DFT results

near-interfacial V_O in an amorphous Al2O3/InGa3Zn2O8 bilayer, both layers amorphous, 0.7 Å from interface 1 in a-Al2O3, coordinated by 3 Al by HSE (remark: one site in one model; this method missed its lab check) -> isotropic 27Al hyperfine splitting constant of the atom bearing the most spin density, in the +1 charge state 429.1 MHz
near-interfacial V_O in an amorphous Al2O3/SiO2 bilayer, both layers amorphous, 0.5 Å from interface 2 in a-Al2O3, coordinated by 3 Al by HSE (remark: one site in one model; this method missed its lab check) -> isotropic 27Al hyperfine splitting constant of the atom bearing the most spin density, in the +1 charge state 952.0 MHz